1. La4PTe3 (R-3m): HSE12s (remark: doubtful: it includes the strain energy of another functional's geometry) energy relative to the Cmmm phase 8.98 meV per atom
2. RhFeZr2 (P4/mmm): mBEEF (remark: doubtful: it includes the strain energy of another functional's geometry) energy relative to the Cmmm phase -7.63 meV per atom
3. Mo2Co3Al (P63/mmc): vdW-DF3-opt2 (remark: doubtful: it includes the strain energy of another functional's geometry) energy relative to the Cmmm phase -41.80 meV per atom
4. CuAu-I ordered InGaAs2 (P-4m2): r²SCAN+D3(BJ) (remark: doubtful: it includes the strain energy of another functional's geometry) energy relative to the Cmmm phase -604.3 meV per atom
5. BiAu2Sr2 (Immm): PBEsol (remark: doubtful) energy relative to the Cmmm phase 49.08 meV per atom
6. ZnPd4La (P-6m2): RPA@r²SCAN energy relative to the Cmmm phase 80.43 meV per atom